Simulation summary

r2SCANh predicts that Al2Ge2O7 [C2/c] has a static permittivity of 7.2. r2SCANh gives C-type Nd2O3 a static permittivity of 13.8. Experiment gives Nd2O3 (P-3m1) a static permittivity of 19.7 (polycrystal, 298 K).